Calculated properties

With LAK, we obtain for a two-dimensional structure of BiSb5Te9 (+2% uniaxial strain in its plane, at right angles to a shortest lattice vector) an energy relative to the unstrained cell of 2.285 meV/atom and a uniaxial stress, positive in tension of 1.099 N/m.